compound & space group & system & method & remark & result \\
\hline
Sn diffusion along the Σ7 (21-30)[0001] symmetric tilt grain boundary in hcp Ru & - & - & PBEsol & the same calculation in r2SCAN missed its lab check & segregation energy from its most stable site in bulk Ru (negative if bound) -1.64 eV \\
(0001)-oriented TiB$_{2}$ surface & P6/mmm & AlB2-type structure, 16.1 Å slab, relaxed in the 1×1 cell, cut between atomic planes 1.61 Å apart, with Ti outermost on one side and B on the other, on the side cut with Ti outermost, for the outermost Ti atom & r2SCAN & r2SCAN probably overstates the clean faces' magnetism & outward displacement from the bulk site -0.07 Å; lateral displacement from the bulk site 0.00 Å; Bader charge 0.98 e; shortest Ti-B distance 2.318 Å; atomic magnetic moment 0.57 μB \\
bilayer of SnSSe (Se-Sn-S from the bottom) on SnSSe (S-Sn-Se from the bottom) sliding from AbC AcB to AbC BaC stacking & - & sites lettered from the bottom, anions in capitals & LDA & not checked against measurements; the LDA lacks long-range dispersion & interlayer binding energy 12.75 meV/Å² \\
Si diffusion along the Σ19 (116)[1-10] symmetric tilt grain boundary in bcc Mo & - & - & r2SCAN & this method missed its lab check & segregation energy from its most stable site in bulk Mo (negative if bound) -1.62 eV \\
zinc-blende GaAs & F-43m & As on Ga's site next to O on As's site, charge -1, atom: Ga with 1 O at 1.89 Å and 3 As at 2.44 to 2.56 Å, 1.9 Å from the defect & r2SCAN ΔSCF & such values missed their lab check, which had only other elements; one k-point can split like atoms by about 0.3 eV & initial-state part of the Ga 2p shift (relative to the perfect crystal) -0.35 eV; final-state (screening) part of the Ga 2p shift (relative to the perfect crystal) 0.20 eV \\
ZrSiO4 & I41/amd & F on O's site next to interstitial H, charge -1, spin 1/2, about C1 symmetry, nucleus: Zr with 7 O at 2.19 to 2.35 Å and 1 F at 2.30 Å, with the most spin & DD-PBE0 on HSE06 geometries & hardly checked against measurements for such a metal; much of the isotropic part may be the PAW potential's error; the isotropic part is numerically unsure by about 3 MHz; the orbital term is left out, and may be large; the isotropic part lacks core polarization & isotropic ⁹¹Zr hyperfine coupling a 154 MHz \\
Ge(001)-(2×1):H & - & reaction GeH3SiH3(g) + H* → GeH3* + SiH4(g) (exchange with a surface group; the two bonds swap partners) at a surface Sn atom next to Ge, 2.56 nm² cell & r2SCAN+rVV10 & the path's product lies well above the lowest & length of the new Ge-Sn bond in the product 2.85 Å \\
4H-SiC & P6$_{3}$mc & substitutional lithium on the carbon site, 4H polytype, quasi-cubic (k) C site, charge +1, Li relaxed off the site, like an interstitial beside a vacancy, no free-carrier scattering, averaged over directions & PBEsol (partly with r2SCAN force constants) + T-matrix and Boltzmann transport & the same calculation in r2SCAN missed its lab check on dopants that give free carriers; the defect's scattering is probably a little low; from a small supercell, whose images affect the defect strongly; sensitive to a small gap between the defect's levels & lattice thermal conductivity at 300 K (1e17 defects/cm³) 422 W/(m K); lattice thermal conductivity at 300 K (1e18 defects/cm³) 393 W/(m K); lattice thermal conductivity at 300 K (1e19 defects/cm³) 280 W/(m K); lattice thermal conductivity at 300 K (1e20 defects/cm³) 126 W/(m K) \\